DFT results

Within r²SCAN (VASP), oxygen on a monolayer of Pd on Os(0001) at -1.5% strain is found to have an O adatom adsorption energy (1/4 ML) of -1.05 eV, an energy of adsorption of additional oxygen from 1/4 up to 1/2 monolayer coverage of -0.00099 eV, an oxygen adsorption energy for the coverage step from 1/2 to 1 ML of 1.18 eV, a change in work function at a coverage of 1/4 monolayer of 1.15 eV and a surface-normal vibrational wavenumber of O at 1/4 ML of 468 cm⁻¹.
the Si⁴⁺–O–Si⁴⁺ diffusion path of platinum across site 6 (Si–O–Si = 126°) in a-SiO2 structure A was studied in PET-MAD (a learned potential), where its energy change ΔE of the diffusion jump equals 0.606 eV and its migration barrier height ΔEm equals 0.939 eV.